Calculated properties

formula & space group & system & method & result \\
\hline
BaLa$_{3}$Ag$_{4}$ & P4/mmm, tetragonal & indium-for-silver substitution (InAg), substitution level 1/16 & HSE06 & density of states within about 0.4 eV of the Fermi energy 0.713 states/eV per atom \\
Sc$_{2}$PSb & C2/m, monoclinic & - & HSEsol+SOC & density of states within about 0.4 eV of the Fermi energy 0.163 states/eV per atom \\
Sc3Co8Sn & P3m1 & Fe substituting for Co (site 1 of 4), 1 in 24 & PBEsol & density of states within about 0.4 eV of the Fermi energy 1.199 states/eV per atom; spin polarisation near the Fermi level -34.75 %; net spin magnetisation per cell 20.66 μB; maximum local spin moment 1.925 μB \\
TaSi$_{2}$ & P3$_{1}$12, trigonal & antimony-for-tantalum substitution (SbTa), substitution level 1/9 & OFR2 & density of states within about 0.4 eV of the Fermi energy 0.309 states/eV per atom \\
PdNi2InSb & P3m1 & neutral In vacancy, 30-atom cell & r2SCAN+rVV10 & density of states within about 0.4 eV of the Fermi energy 0.559 states/eV per atom \\
CsAgCl$_{3}$ & I4/mmm, tetragonal & neutral silver vacancy (VAg) (6-fold site), 40-atom simulation cell & r2SCAN-L & density of states within about 0.4 eV of the Fermi energy 0.284 states/eV per atom \\
Mn$_{5}$Os & P1, triclinic & - & r2SCAN+rVV10 & density of states within about 0.4 eV of the Fermi energy 1.235 states/eV per atom \\
SrAg$_{3}$Ga$_{2}$ & P6/mmm, hexagonal & neutral strontium self-interstitial (Sr$_\text{i}$), 36-atom simulation cell & HSE06 & density of states within about 0.4 eV of the Fermi energy 0.370 states/eV per atom \\
HfTiN$_{2}$ & P6$_{3}$/mmc, hexagonal & neutral nitrogen self-interstitial (N$_\text{i}$), 32-atom simulation cell & WC & density of states within about 0.4 eV of the Fermi energy 0.180 states/eV per atom \\
La$_{6}$Rh$_{4}$Pd & I$\bar{4}$2m, tetragonal & - & PBEsol & density of states within about 0.4 eV of the Fermi energy 0.635 states/eV per atom \\
ScTiCu$_{4}$Al$_{2}$ & Fddd, orthorhombic & neutral titanium-on-aluminum antisite defect (TiAl), 32-atom simulation cell & HSE06 & density of states within about 0.4 eV of the Fermi energy 0.323 states/eV per atom \\
Ti$_{7}$Co$_{6}$ & R$\bar{3}$m, rhombohedral & - & HSE06 & density of states within about 0.4 eV of the Fermi energy 0.709 states/eV per atom \\
Hf$_{3}$MoC$_{4}$ & P$\bar{1}$, triclinic & - & r2SCAN & density of states within about 0.4 eV of the Fermi energy 0.309 states/eV per atom \\
L12 AuCu$_{3}$ & - & arsenic-for-copper substitution (AsCu), substitution level 1/24 & HSE03 & density of states within about 0.4 eV of the Fermi energy 0.261 states/eV per atom \\
SrMgPdGe$_{2}$ & I$\bar{4}$m2, tetragonal & silver-for-palladium substitution (AgPd), substitution level 1/5 & r2SCAN & density of states within about 0.4 eV of the Fermi energy 0.298 states/eV per atom \\
La2Ir4AsP3 & P-4m2 & Ge substituting for As, 1 in 4 & AM05 & density of states within about 0.4 eV of the Fermi energy 0.494 states/eV per atom \\
TiNi4Cu3 & Fmmm & V substituting for Ti, 1 in 4 & r2SCAN+SOC & density of states within about 0.4 eV of the Fermi energy 0.647 states/eV per atom \\
B2 ZnZr & - & neutral zirconium vacancy (VZr), 32-atom simulation cell & r2SCAN & density of states within about 0.4 eV of the Fermi energy 0.573 states/eV per atom \\
TiSn2 & Fddd & neutral Sn vacancy (4-fold site), 36-atom cell & N12 & density of states within about 0.4 eV of the Fermi energy 0.827 states/eV per atom \\
Ir4Mg2CdSi & Fmm2 & - & HSE12s & density of states within about 0.4 eV of the Fermi energy 0.240 states/eV per atom; ΔH$_{mix}$ relative to Ir$_{4}$Cd$_{3}$Si (I4/mmm) and Ir$_{4}$Mg$_{3}$Si (I4/mmm) -31.49 meV atom⁻¹ \\
Fe$_{2}$AlSi & Pm$\bar{3}$m, cubic & neutral silicon vacancy (VSi) (site 1 of 2), 32-atom simulation cell & LDA & density of states within about 0.4 eV of the Fermi energy 0.804 states/eV per atom; spin polarisation near the Fermi level -37.42 %; net spin magnetisation per cell 7.465 μB; maximum local spin moment 0.896 μB \\
Ir3RhAl6 & P3m1 & - & LDA & density of states within about 0.4 eV of the Fermi energy 0.475 states/eV per atom \\
Ag$_{3}$Cu$_{4}$ & I4mm, tetragonal & - & LDA (VWN) & density of states within about 0.4 eV of the Fermi energy 0.292 states/eV per atom \\
Sc$_{3}$Ni$_{7}$P$_{4}$ & C2/m, monoclinic & - & HSE06 & density of states within about 0.4 eV of the Fermi energy 0.409 states/eV per atom \\
AgCu8Se6 & R-3 & - & rMS-RPBEl & density of states within about 0.4 eV of the Fermi energy 0.535 states/eV per atom \\
Sc$_{4}$SbS$_{2}$ & P2$_{1}$/m, monoclinic & boron-for-sulfur substitution (BS), substitution level 1/8 & HSE06 & density of states within about 0.4 eV of the Fermi energy 0.415 states/eV per atom \\
Ti$_{5}$Nb$_{3}$CN$_{7}$ & Cm, monoclinic & bismuth-for-titanium substitution (BiTi) (site 3 of 4), substitution level 1/10 & optB88-vdW & density of states within about 0.4 eV of the Fermi energy 0.394 states/eV per atom \\
Ni$_{5}$GaSe$_{8}$ & I$\bar{4}$m2, tetragonal & neutral nickel vacancy (VNi) (6-fold site), 28-atom simulation cell & HSE06 & density of states within about 0.4 eV of the Fermi energy 0.458 states/eV per atom \\
CaLa$_{3}$Se$_{4}$ & Pm$\bar{3}$m, cubic & neutral selenium-on-calcium antisite defect (SeCa), 32-atom simulation cell & r2SCAN+D3(BJ)-ATM & density of states within about 0.4 eV of the Fermi energy 0.349 states/eV per atom \\
Au3Cu & Pm-3m & Ga substituting for Cu, 25% Ga & BLYP & density of states within about 0.4 eV of the Fermi energy 0.306 states/eV per atom \\
Hf$_{2}$WCr$_{3}$ & R$\bar{3}$m, rhombohedral & zirconium-for-hafnium substitution (ZrHf), 12.5% Zr-doped & PBEsol & density of states within about 0.4 eV of the Fermi energy 0.685 states/eV per atom \\
MgY$_{2}$CoC & P4/mmm, tetragonal & palladium-for-cobalt substitution (PdCo), 25% Pd-doped & PBEsol & density of states within about 0.4 eV of the Fermi energy 0.655 states/eV per atom \\